Calculated properties

- amorphous SiO₂ with 4.1×10¹⁴ OH/cm², reaction [C2H3O2]* + MoF6 → F* + [C2H3O2]MoF5 at a full inhibitor layer of acetic acid (bound by AcOH + OH* → C2H3O2* + H2O; 3.4 per nm²), less one molecule per cell,, 1.45 nm² of surface per supercell: rev-vdW-DF2//r2SCAN+rVV10 (remark: not checked against measurements; one patch of a glass that a learned potential made; the slab has a lower form) energy of the adsorbed products relative to the separated reactants -0.87 eV, energy of the separated products relative to the separated reactants -0.06 eV
- protolytic cleavage of a ligand from ScCl₃ by (CH₃)₃CNH₂ yielding Sc((CH₃)₃CNH)Cl₂ and HCl in the gas phase: collision-limit rate theory on CCSD(T)//ωB97X-D3(BJ) (remark: the same calculation in ωB97M-V missed its lab check on rates; no saddle was found, and the real rate may be far lower; the pair may be trapped as a complex) log10 of the upper-bound bimolecular rate constant in cm³/(molecule·s) at 100 °C (high-pressure limit) -21.3, log10 of the upper-bound bimolecular rate constant in cm³/(molecule·s) at 200 °C (high-pressure limit) -19.0, log10 of the upper-bound bimolecular rate constant in cm³/(molecule·s) at 300 °C (high-pressure limit) -17.5, log10 of the upper-bound bimolecular rate constant in cm³/(molecule·s) at 400 °C (high-pressure limit) -16.5
- Ag (Fm-3m), free-standing 3.08 nm thick (111) film, 13 atomic layers, 300 K, current along [10-1], by projection on atomic spheres: r2SCAN ballistic conductance projected onto layer 1 from the top, normalized to the total 7.7 %, ballistic conductance projected onto layer 2 from the top, normalized to the total 7.6 %, ballistic conductance projected onto layer 3 from the top, normalized to the total 7.7 %, ballistic conductance projected onto layer 4 from the top, normalized to the total 7.7 %, ballistic conductance projected onto layer 5 from the top, normalized to the total 7.7 %, ballistic conductance projected onto layer 6 from the top, normalized to the total 7.7 %
- gaseous HfMeCl, name: chloro(methyl)hafnium: ωB97M-V//ωB97X-D3(BJ) cation relaxation energy (E_relaxed − E_neutral geometry) -0.34 eV, negative-ion energy change on relaxing from the neutral's geometry -0.12 eV